Simulation summary

formula; symmetry; case; method; result
Cs2LiCoF6; P-3m1; -; DFT (PBEsol); total magnetic moment per atom 0.40 μB/atom
ordered Ta0.25Nb0.75As0.5P0.5; Cm; +1.5% biaxial strain in the (001) plane; DFT (PBEsol); atomic volume 16.6 Å3/atom